Calculated properties

amorphous SiO2 with 4.1 OH per nm², reaction OH* + triazole → C2H2N3* + H2O (triazole = 1,2,4-triazole), 1.45 nm² cell, gas at 10 Pa / transition-state theory on HSE06-D3(BJ)//r²SCAN+rVV10 (remark: r2SCAN+rVV10 missed its lab check on sticking probabilities; one patch of a glass that a learned potential made; the slab has a lower form) / Arrhenius activation energy of the reaction from the adsorbed state (250 °C): 1.43 eV / log10 of the rate constant of the reaction from the adsorbed state in s⁻¹ (250 °C): -2.4 / log10 of the reverse rate constant in s⁻¹ (250 °C): 5.7 / log10 of the reaction probability per collision (250 °C): -8.7
NH$_{2}$/NH-terminated amorphous Si$_{3}$N$_{4}$ (4.3 NH$_{2}$/nm², 4.3 NH/nm²), reaction Mo(CO)6 → Mo(CO)5* + CO at a full inhibitor layer of butylamine (bound by BuNH2 → C4H11N*; 1.7 per nm²), lateral cell area 1.16 nm², under 10 Pa of gas / transition-state theory on r²SCAN+rVV10 (remark: not checked against measurements; its edge-sharing tetrahedra may be unusually reactive; one patch of a glass that a learned potential made; the reference layer relaxed to a lower form; the slab has a lower form; with estimated vibrations) / Arrhenius activation energy of the reaction from the adsorbed state (250 °C): 1.04 eV / log10 of the prefactor of the reaction from the adsorbed state in s⁻¹ (250 °C): 12.5 / log10 of the rate constant of the reaction from the adsorbed state in s⁻¹ (250 °C): 2.5 / log10 of the reverse rate constant in s⁻¹ (250 °C): 5.3 / Arrhenius activation energy of desorption of the gaseous product (250 °C): 0.16 eV / log10 of the prefactor of desorption of the gaseous product in s⁻¹ (250 °C): 14.4
bare Ru(0001), reaction [C5H7O2]* + HfCp2Cl2 → Cl* + [C5H7O2]Hf(C5H5)2Cl* (HfCp2Cl2 = dichlorobis(cyclopentadienyl)hafnium) at a full inhibitor layer of acetylacetone (enol) (bound by Hacac → C5H7O2* + ½ H2; 2.5 per nm²), 1.57 nm² cell, gas at 10 Pa / transition-state theory on optB88-vdW//r²SCAN+rVV10 (remark: not checked against measurements; an unconfirmed saddle; with estimated vibrations) / Arrhenius activation energy of the reaction from the adsorbed state (250 °C): 0.98 eV / log10 of the rate constant of the reaction from the adsorbed state in s⁻¹ (250 °C): 2.2 / log10 of the reverse rate constant in s⁻¹ (250 °C): 0.4 / log10 of the forward rate per site in s⁻¹, ignoring the reverse reaction (250 °C): -1.7
clean TiN(100), reaction [C5H7O2]* + Mo(NMe2)4 → NMe2* + [C5H7O2]Mo(NMe2)3* (Mo(NMe2)4 = tetrakis(dimethylamido)molybdenum) at a full inhibitor layer of acetylacetone (enol) (bound by Hacac → C5H7O2* + ½ H2; 3.4 per nm²), less one molecule per cell,, lateral cell area 1.78 nm², under 10 Pa of gas / transition-state theory on r²SCAN+rVV10 (remark: not checked against measurements; an unconfirmed saddle; other bonds change too; with estimated vibrations) / Arrhenius activation energy of the reaction from the adsorbed state (250 °C): 2.21 eV / log10 of the prefactor of the reaction from the adsorbed state in s⁻¹ (250 °C): 8.0 / log10 of the rate constant of the reaction from the adsorbed state in s⁻¹ (250 °C): -13.3 / log10 of the reverse rate constant in s⁻¹ (250 °C): -1.5 / log10 of the forward rate per site in s⁻¹, ignoring the reverse reaction (250 °C): -22.2